{"compound": "Mg2ScCu", "space_group": "P4mm", "system": "point defect Zn_{Mg} (4-fold site), 25% Zn doping", "method": "r²SCAN", "D(E) averaged from about 0.4 eV below to about 0.4 eV above EF [states/eV per atom]": 0.531}
{"compound": "NiCuAl4 (10-10) surface", "space_group": "P-3m1", "system": "4.9 Å thick film", "method": "PBEsol", "D(E) averaged from about 0.2 eV below to about 0.2 eV above EF [states/eV per atom]": 0.519}